First-principles data

* reaction AlH2Cl(g) → AlH2(g) + Cl(g): PBE0-D3(BJ)//ωB97X-D3(BJ) (remark: not checked against measurements) ΔE_diss(0 K) 5.00 eV
* amorphous 2:1:2 indium-gallium-zinc oxide, Zn atom (bonded to 4 O; 3.57 Å from the defect) at an O vacancy holding one H (charge -1; as H on metal; the missing O was bonded to 3 In; nearest metals In at 2.1 Å, In at 2.1 Å, In at 2.2 Å, Ga at 3.3 Å and In at 3.3 Å): HSE06 on r2SCAN geometries (remark: such values missed their lab check; a learned potential made the glass; metals trap two of the electrons, and in HSE06 such forms are almost never as stable as charge +1) zinc-67 quadrupolar coupling C_Q 15.7 MHz
* Ru(CH2CHCHCH2)(CO)3/H2 thermal ALD process for Ru on Ru(0001), doses: 10 Pa for 2 s then 100 Pa for 10 s, with 5 s purges: a mean-field microkinetic model on r2SCAN+rVV10//rev-vdW-DF2 (worse than guessing on published processes) (remark: this model missed its lab check; the precursor already loosens a ligand as it lands; the model has no sink for the precursor's carbon, so any that stays limits growth) T_min of the ALD window (scan range 50–400 °C) 350 °C
* one H2 molecule on free-standing graphene with a divacancy whose 4 rim atoms are replaced by N: HSE06-D3(BJ) on r2SCAN+rVV10 geometries (remark: r2SCAN+rVV10 missed its lab check on the few such cases measured; the molecule can also react with the sheet) energy of physisorption (negative if energetically favourable) -0.108 eV
* InGaZnO4 in a low-density amorphous state at 4.75 g/cm³, O atom (bonded to 2 In, 1 Ga and 1 Zn at 1.88 to 2.28 Å), quenched structure 7, no defects: r2SCAN with semicore states (remark: such values missed their lab check; a learned potential made the glass) ¹⁷O quadrupolar coupling constant C_Q 2.64 MHz
* gaseous SiBrI2⁺, singlet, cation of: bromodiiodosilyl radical: ωB97X-D3(BJ) harmonic vibrational wavenumber (mode 1 of 6, in increasing order) 84 cm^-1, harmonic vibrational wavenumber (mode 2 of 6, in increasing order) 96 cm^-1, harmonic vibrational wavenumber (mode 3 of 6, in increasing order) 181 cm^-1, harmonic vibrational wavenumber (mode 4 of 6, in increasing order) 226 cm^-1, harmonic vibrational wavenumber (mode 5 of 6, in increasing order) 550 cm^-1, harmonic vibrational wavenumber (mode 6 of 6, in increasing order) 585 cm^-1
* rutile TiO2 with 1 Mg for Ti and 1 O vacancy in 8 formula units, lowest arrangement found, (110) film at 0% biaxial strain, space group Cm: DD-PBE0 on r2SCAN+rVV10 geometries (remark: not checked against measurements; for one orientation of the dopants) calculated VBM–CBM gap 3.65 eV
* bare Mo(110), etch step CH3Cl(g) → CH3 (on 3 Mo) + Cl (on 3 Mo) (CH3Cl breaking its C-Cl bond), 1.12 nm² cell: RPBE//r2SCAN+rVV10 (remark: not checked against measurements; its electronic state is in doubt) reactant adsorption energy before reaction (negative means binding) -0.01 eV
* first transition state in the aqueous cleavage of the Si-H bond of SiH-H on an edge of a ten-atom cage cut from silicon and capped with H, as on a (100) face (a cluster model of silicon) by HF, 3 further explicit waters, etchant at 1 mol/L, associative path; at this point: Si-F forms and 2 H transfers: ωB97M-V/SMD//B3LYP-D4 bond order (Wiberg) of the Si–H linkage to the departing fragment 0.91, charge of the central Si in Knizia's intrinsic atomic orbital scheme 0.54 e, leaving H atom charge (IAO) -0.15 e, Wiberg bond index of the forming Si–F bond 0.27
* reaction 10 Mo(s) + (CH3)3CNH2(g) → 4 Mo2C(s) + Mo2N(s) + 11/2 H2(g): optB88-vdW//rev-vdW-DF2 (remark: not checked against measurements) ΔE_elec of reaction -0.90 eV, ΔrG at 200 °C, pi = 1 bar for every gas -4.63 eV, ΔrG at 300 °C, pi = 1 bar for every gas -5.13 eV, ΔrG at 400 °C, pi = 1 bar for every gas -5.66 eV
* alpha-quartz SiO2 [P3221], As on Si's site next to C on Si's site, charge 0, spin 1/2, about C1 symmetry, nucleus: O with 1 Si at 1.62 Å and 1 As at 1.81 Å, 1.81 Å from the atom with the most spin: DD-PBE0 on HSE06 geometries (remark: this charge is never the stable one) a_iso(¹⁷O) -128 MHz, anisotropic ¹⁷O hyperfine coupling constant b (A∥ = a + 2b) -36.0 MHz, ¹⁷O nuclear quadrupole coupling e²Qq/h -6.94 MHz, ∫(ρ↑ − ρ↓) dV over the atom's Voronoi cell 0.204 electrons
* amorphous Al2O3 with 7.2 OH/nm², reaction MoO2Br2 → MoO2Br* + Br*, A = 1.11 nm² per cell: optB88-vdW//r2SCAN+rVV10 (remark: not checked against measurements; one patch of a glass that a learned potential made; other bonds change too; the slab has a lower form) reaction energy with the products still adsorbed and the surface annealed, referenced to the separated reactants -1.39 eV
* Ta(NH2)3⁻(g) → Ta(NH2)2⁻(g) + NH2(g): ωB97M-V//ωB97X-D3(BJ) (remark: not checked against measurements; more diffuse functions might bind the anion more; the ion is at best metastable) ΔE of dissociation at 0 K 3.93 eV
* AlNi [Pm-3m, No. 221], isolated 1.07 nm thick (111) slab, 13-atomic-layer slab, Al termination on both surfaces, ordered F overlayer adsorbed on the upper one at a coverage of 7.1 atoms/nm², 300 K, current ∥ [10-1]: r2SCAN (remark: not checked against measurements) width-normalized ballistic conductance 9.02 G₀/nm, ballistic conductance per unit cross-sectional area 0.651 ×10¹⁵ S/m², ballistic conductance per unit area relative to bulk 0.633, ratio of electrical conductivity to that of the bulk for a common constant relaxation time 0.510, ballistic conductance relative to the clean film along the same crystal direction 0.957
* gaseous AlMe(OH2), name: aqua(methyl)aluminium: CCSD(T)//ωB97X-D3(BJ) (remark: not checked against measurements; more diffuse functions might bind the anion more; the ion is at best metastable; a dipole-bound anion wouldn't show in this basis) adiabatic EA (anion relaxes to weakly associated fragments) 0.02 eV
* hydroxylated m-ZrO2(-111) at a bridging OH coverage of 4.5 nm⁻², O atom (in C5HF6O2; bonded to C, and to Zr of the surface; one of 2 alike) of reacted hexafluoroacetylacetone (enol) (split into C5HF6O2 (on Zr) and H (on O)), adsorption density 0.75 nm⁻²: r2SCAN on r2SCAN+rVV10 geometries (remark: other products may be lower; less sure, as electrons probably drifted into a level that the hole pulls down) Bader atomic charge q(O) in the core-hole final state, hole charge counted -0.73 e, screening electrons gained by the adsorbate with the core hole (Bader count, which overstates charge transfer) 0.18
* one Mo atom on free-standing monolayer 1T-PtSe2 with two Se vacancies, one in each face and as close as they can be: RPBE on r2SCAN+rVV10 geometries (remark: the same calculation in r2SCAN+rVV10 missed its lab check; a lower state that displaces an atom of the sheet isn't counted) binding strength at the deepest site, measured from the isolated atom (positive if bound) 3.59 eV, lowest-energy-site energy with respect to an adatom on the pristine monolayer -2.43 eV
* the aqueous cleavage of the Ti-O bond of Ti(OH)3-OSi(OH)3 (a cluster model of a silicate of Ti) by HCl, 3 further explicit waters, etchant at 1 mol/L, its parts already together, a path on which the metal first binds the new group: ωB97M-V/SMD//B3LYP-D4 (remark: this method missed its lab check; includes the metal's uptake of water; the metal may hold too few waters; forms with a further bridge, which can be much lower, were left out) relative electronic energy of the pre-reactive complex (separated reactants set to zero) -95.4 kJ/mol, electronic energy of transition state 1 (titanium–chlorine bond formation) referenced to the infinitely separated reactants -82.5 kJ/mol, electronic energy of INT1 (scissile bond intact, new group other than water bound to the metal) relative to the isolated reactants -105.9 kJ/mol, ΔE(TS2, H transfer) relative to separated reactants -56.2 kJ/mol, electronic energy of IM2 (uncleaved, with a new non-water group attached to the metal) relative to the sum of the isolated reactant energies -65.4 kJ/mol, ΔEel of the Ti–O bond-breaking transition state TS3 vs. separated reactants -49.3 kJ/mol
* gallium zinc oxide (amorphous, 5 Ga per 1 Zn), O atom (bonded to 4 Ga; 3.70 Å from the defect) at interstitial H (charge -1; as H on metal; nearest metals Ga at 1.5 Å, Ga at 1.8 Å, Ga at 3.0 Å, Ga at 3.1 Å and Ga at 3.2 Å): LAK on r2SCAN geometries (remark: such values missed their lab check; a learned potential made the glass; usually not the lowest form at this charge) ¹⁷O quadrupolar coupling constant C_Q 2.77 MHz
* gaseous VF, name: vanadium monofluoride: ωB97M-V without VV10//ωB97X-D3(BJ) (remark: not checked against measurements) isotropic static electronic polarizability 10.4 Å^3
* porous OSG (SiCOH) with CH3/Si = 2/3 (Si27C18O45H54 cell), reaction Si-O + H2O → Si-OH + H-O of one molecule with one Si-O bond, for one representative 1.63 Å Si–O bond, attacked Si coordinated by 3 O and 1 C, leaving O by 2 Si, Si–O–Si angle 134°: transition-state theory on r2SCAN+rVV10 (remark: not checked against measurements; the glass is a bond-switching model; no tunnelling or back reaction) common logarithm of the preexponential factor A in s⁻¹ (T = 900 °C, zero-point contribution included) 11.5
* free pair of neutral germanium and tin atoms, lowest-energy spin-unrestricted solution found: scalar-relativistic Hartree-Fock (remark: unlike r2SCAN's) N↑ − N↓ at 0.4 Å separation 2, N↑ − N↓ at 1.8 Å separation 2
* Ga2Ni6Y3 [Im-3m, No. 229], cell and coordinates from the r²SCAN meta-GGA: PBEsol Sharvin conductance per unit area through the (001) plane 0.306 ×10¹⁵ S/m², Sharvin conductance per unit area through the (110) plane 0.311 ×10¹⁵ S/m², Sharvin conductance per unit area through the (111) plane 0.314 ×10¹⁵ S/m²
* isolated W atom on a suspended pristine 1H-TaS2 monolayer: r2SCAN+rVV10 on rev-vdW-DF2 geometries (remark: not checked against measurements; noisy, as this method makes the sheet falsely magnetic) energy barrier for passing through the monolayer from the landing site 2.09 eV, barrier to cross the sheet from its most stable binding site 2.66 eV